DFT results

Crystal & Symmetry & Case & Method & Remark & Result \\
\hline
hydroxylated monoclinic HfO2 (-111) facet with 2.3 terminal OH and 2.3 μ-OH groups per nm² & - & surface O atom (bonded to 2 Hf, and to Hf of the adsorbate; 0.6 Å below the adsorbate-free surface's top heavy atom) beside the adsorbed product of the step O-H* + O-HfCl3* → (O)2HfCl2* + HCl (earlier: HfCl4 binds at O-H and loses Cl as HCl), surface coverage 0.76 nm⁻² & r2SCAN on r2SCAN+rVV10 geometries & the product may have lower forms & Bader effective charge of oxygen in the ground state -1.27 e; Bader atomic charge q(O) in the core-hole final state, hole charge counted -0.77 e \\
HfZrO4 & Pc & Si on Hf's site next to interstitial O, polar orthorhombic phase, Hf and Zr in alternate (001) planes, charge +2, on the O site with 2 Hf at 2.13 to 2.25 Å and 2 Zr at 2.13 to 2.26 Å & r2SCAN & - & Q_O (Bader, single atom at r = 0.8 Å from the defect centre) -0.82 e; Q_O (Bader, single atom at r = 1.8 Å from the defect centre) -0.68 e; partial charge q from Bader analysis of one O atom 2.3 Å away from the defect center, the lower in signed value of 2 types there -1.29 e; O QTAIM charge (single atom, 2.3 Å from the defect centre, higher-valued of 2 site types there) -0.72 e; Q_Hf (Bader, single atom at r = 2.6 Å from the defect centre) 2.63 e; Q_O (Bader, single atom at r = 2.7 Å from the defect centre) -1.51 e \\
(101) surface of α-cristobalite SiO2 with a single-silanol density of 4.9 nm⁻² & - & surface O atom (bonded to H and Si, and to Mg of the adsorbate; donating an H bond to Cl; level with the adsorbate-free surface's top heavy atom; one of 2 alike) beside the adsorbed product of the step Mg-O-H* + HfCl4 → Mg-O-HfCl3* + HCl (earlier: MgCp2 binds at O-H and loses Cp as CpH, then H2O replaces the grafted group's Cp with OH, releasing CpH), surface coverage 0.61 nm⁻² & r2SCAN on r2SCAN+rVV10 geometries & the product may have lower forms & Bader effective charge of oxygen in the ground state -1.51 e; Bader atomic charge q(O) in the core-hole final state, hole charge counted -0.89 e \\
alpha-aluminum(III) oxide & R-3c & In atom occupying an Al lattice site (In_Al), defect charge of 0 & r2SCAN & - & mean Bader charge on 3 O atoms at 2.0 Å from the defect centre -1.56 e; mean Bader charge on 3 O atoms at 2.2 Å from the defect centre -1.60 e; Q_Al (Bader, single atom at r = 2.8 Å from the defect centre) 2.51 e; mean Bader charge on 3 Al atoms at 2.9 Å from the defect centre 2.51 e; mean Bader charge on 3 O atoms at 3.2 Å from the defect centre -1.67 e; mean Bader charge on 2 Al atoms at 3.2 Å from the defect centre 2.51 e \\
TiN(111) with a mixed O/OH termination (O:OH = 2:1) filling all sites of the next N layer & - & surface O atom (bonded to 3 Ti, and to Hf of the adsorbate; level with the adsorbate-free surface's top heavy atom) beside the adsorbed product of the step O-H* + Hf(NMe2)4 → O-Hf(NMe2)3* + HNMe2, surface coverage 1.08 nm⁻² & r2SCAN on r2SCAN+rVV10 geometries & an idealized termination; the product may have lower forms & Bader effective charge of oxygen in the ground state -1.36 e; Bader atomic charge q(O) in the core-hole final state, hole charge counted -0.85 e \\
InGaZnO4 & P2/m & Al on Zn's site next to a vacancy of In, Ga and Zn ordered in rows, charge -2, on the In site with 6 O at 2.15 to 2.21 Å, atom: O with 1 Al at 1.75 Å and 2 In at 2.11 Å, 1.7 Å from the defect & r2SCAN & - & ground-state partial charge on oxygen from Bader analysis -1.43 e; O Bader charge variation ΔQ with respect to the perfect lattice -0.15 e \\
Mo(110) with one threefold-site O atom per two top-layer Mo atoms (2×1 periodicity) & - & O atom (bonded to C and Hf; one of 2 alike) of intact adsorbed Hf(OMe)4, surface coverage 0.89 nm⁻² & r2SCAN on r2SCAN+rVV10 geometries & - & Bader effective charge of oxygen in the ground state -1.21 e; initial-state O 1s CLS range over like atoms (max − min) 0.11 eV \\
Si(100)-(2×1), with one OH and one H on each dimer, and every OH on the same side of the row & - & surface O atom (bonded to 2 Si; accepting an H bond from O; 0.9 Å below the adsorbate-free surface's top heavy atom) beside reacted XeF2 (split into Xe (with no bond to the surface) and 2 × F (on Si)), coverage 0.85 per nm² & r2SCAN on r2SCAN+rVV10 geometries & other products may be lower & Bader effective charge of oxygen in the ground state -1.63 e; Bader atomic charge q(O) in the core-hole final state, hole charge counted -0.95 e \\
bixbyite diindium trioxide & - & Ag atom occupying an In lattice site (Ag_In), charge 0, on the In site with 6 O at 2.13 to 2.23 Å, atom: O with 3 In at 2.06 to 2.13 Å and 1 Ag at 2.53 Å, 2.5 Å from the defect & r2SCAN & - & ground-state partial charge on oxygen from Bader analysis -1.26 e; O Bader charge variation ΔQ with respect to the perfect lattice 0.03 e \\
monoclinic zirconium(IV) oxide & P2_1/c & Al atom occupying a Zr lattice site (Al_Zr), charge -1, atom: O with 3 Zr at 2.06 to 2.12 Å, 2.8 Å from the defect & r2SCAN & - & ground-state partial charge on oxygen from Bader analysis -1.30 e; O Bader charge variation ΔQ with respect to the perfect lattice 0.06 e \\
wurtzite ZnO & P63mc & Cu on Zn's site next to a vacancy of O, charge -1, atom: O with 3 Zn at 1.95 Å and 1 Cu at 2.16 Å, 2.2 Å from the defect & r2SCAN & - & ground-state partial charge on oxygen from Bader analysis -1.25 e; O Bader charge variation ΔQ with respect to the perfect lattice 0.02 e \\
NH2/NH-terminated β-Si3N4(0001) with 6.0 NH2 nm⁻² and 6.0 NH nm⁻² & - & O atom (bonded to C and Hf; accepting an H bond from N; one of 4 alike) of intact adsorbed Hf(OiPr)4, surface coverage 0.67 nm⁻² & r2SCAN on r2SCAN+rVV10 geometries & - & Bader effective charge of oxygen in the ground state -1.24 e; Bader atomic charge q(O) in the core-hole final state, hole charge counted -0.72 e; extra electrons in the adsorbate's Bader volumes with the core hole relative to the ground state (overestimate of charge transfer) 0.08; initial-state O 1s CLS range over like atoms (max − min) 0.20 eV \\
Ru(0001), with a quarter layer of O in hcp hollows (2×2) & - & O atom (bonded to Ru) of intact adsorbed RuO4, coverage 0.99 per nm² & r2SCAN on r2SCAN+rVV10 geometries & partly dissociated, with a bond stretched by over 18%; at best metastable, as a reacted form is lower & Bader effective charge of oxygen in the ground state -0.61 e; Bader atomic charge q(O) in the core-hole final state, hole charge counted -0.50 e; extra electrons in the adsorbate's Bader volumes with the core hole relative to the ground state (overestimate of charge transfer) 0.89 \\
beta-gallium sesquioxide & C2/m & C-H pair (C_O–H_i), net charge +3, at the O lattice position having 3 Ga atoms 1.84 to 1.94 Å away & r2SCAN & - & Q_O (Bader, single atom at r = 3.2 Å from the defect centre) -1.30 e; Q_Ga (Bader, single atom at r = 3.3 Å from the defect centre) 1.99 e; mean Bader charge on 2 O atoms at 3.4 Å from the defect centre -1.29 e \\
TiN(001)/a-HfO2/TiN(001) (+5.2 O/nm²) & - & added O atom (bonded to 6 Ti at 2.19 to 2.24 Å; 4.3 Å into the electrode from the electrode's outer plane) at O on N's site (4.3 Å into the electrode from the electrode's outer plane) in a stack & r2SCAN & one small model of the interface; the stack has a lower, rebuilt form & Bader atomic charge Q_B(O) in the electronic ground state -1.47 e \\
amorphous SiO2 between TiN(001) electrodes with 1.7 more O per nm² & - & O atom (bonded to 2 Si at 1.60 to 1.63 Å with an angle of 135°; 3.6 Å into the amorphous SiO2 from the electrode's outer plane) in a stack & r2SCAN & one small model of the interface & Bader atomic charge Q_B(O) in the electronic ground state -1.67 e; number of extra electrons on the core-ionised atom in bands within approximately 1 eV of the Fermi level 0.00 \\